Compound  Case  Functional  Remark  Result
hydroxylated α-cristobalite SiO2(101) (4.9 OH/nm², single silanols)  etch step (*O)3TiF + HCl(g) → (*O)2TiClF···*OH (HCl adding across the Ti-O back bond; Ti in place of the reacting Si atom), periodic slab with a lateral area of 1.63 nm²  transition-state theory on HSE06-D3(BJ)//r2SCAN+rVV10  r2SCAN+rVV10 missed its lab check on barriers  log₁₀ of the barrier-crossing rate (s⁻¹ per free site) from the gas phase at 25 °C and 1 Torr 0.3; log₁₀ of the barrier-crossing rate (s⁻¹ per free site) from the gas phase at 250 °C and 1 Torr 1.3; log₁₀ of the barrier-crossing rate (s⁻¹ per free site) from the gas phase at 600 °C and 1 Torr 1.9; log10 of the rate constant in s⁻¹ for reaction from the adsorbed state at 25 °C 2.5; log10 of the rate constant in s⁻¹ for reaction from the adsorbed state at 250 °C 6.7; log10 of the rate constant in s⁻¹ for reaction from the adsorbed state at 600 °C 8.9
gas-phase dissociative electron attachment e⁻ + SnMe2Br → SnMe2 + Br⁻  -  B2GP-PLYP-D3(BJ)//ωB97X-D3(BJ)  not checked against measurements  0 K thermochemical limit for the reaction -0.80 eV
3-layer H-MoTe2 with AbA CaC AbA stacking  stacking written from the bottom layer up, anion sites capitalized, field-effect doping with two symmetric gates, 300 K electronic temperature, no relaxation upon doping, top vacuum referenced to bottom vacuum, both extrapolated to the midpoint between the two surface atomic planes  rev-vdW-DF2 with spin-orbit coupling  the same calculation in r2SCAN+rVV10 missed its lab check  electrostatic potential jump at a sheet hole density of 3×10¹³ cm⁻² 0.0 mV; electrostatic potential jump at a sheet hole density of 1×10¹³ cm⁻² 0.0 mV; electrostatic potential jump at a sheet hole density of 0.3×10¹³ cm⁻² 0.0 mV; step in electrostatic potential with no mobile charge carriers 0.0 mV; potential step at an n-type carrier density of 0.3×10¹³ cm⁻² 0.0 mV; potential step at an n-type carrier density of 1×10¹³ cm⁻² 0.0 mV
free-standing (100) film of 6 cation layers cut from body-centred tetragonal (P42/mnm) AlN  Miller indices referred to a 5.3 × 5.3 × 3.1 Å cell, clean surface  one-shot HSE06 on r2SCAN+rVV10 orbitals and geometries  not checked against measurements; the k-mesh can miss a band edge  electron affinity (EA) based on the bulk conduction band edge, averaged over the top and bottom surfaces 1.58 eV
single Ru adatom on Cu(111) with Co in a quarter of its top layer  -  PBEsol  a lower site may have been missed; the added element's arrangement is assumed  closest Cu separation at the diffusion saddle point (lowest-barrier hop) 2.28 Å; saddle-point height over the outermost atom of the clean surface, lowest-energy hopping path 1.67 Å; net Bader charge at the saddle point of the lowest-energy hopping path 0.00 e; adatom local spin magnetic moment, magnitude, by Hirshfeld analysis at the saddle of the minimum-barrier hop 2.12 μ_B
gas-phase dissociative electron attachment e⁻ + AlH2(OtBu) → AlH(OtBu)⁻ + H  -  PBE0-D3(BJ)//ωB97X-D3(BJ)  not checked against measurements  0 K thermochemical limit for the reaction 2.31 eV
cluster of 5 Ru atoms on Ir(111)  adsorption only, no surface reaction  r2SCAN+rVV10  this method missed its lab check  energy of the heaped or upright form less the flat-lying form 0.74 eV
bare Mo(110)  C atom (bonded to H, O and C, and to Mo of the surface) of intact adsorbed benzaldehyde, coverage 0.89 per nm²  r2SCAN on r2SCAN+rVV10 geometries  -  initial-state Bader charge of C (no core hole) 0.32 e; final-state partial charge on C from Bader analysis, including the charge of the core hole -0.65 e; screening electrons gained by the adsorbate with the core hole (Bader count, which overstates charge transfer) 0.81